DFT results

Compound	Symmetry	Functional	Remark	Energy of formation [eV per atom]
La2LuAlO6	Pm	DFT (PBE)	doubtful: it includes the strain energy of another functional's geometry	-3.34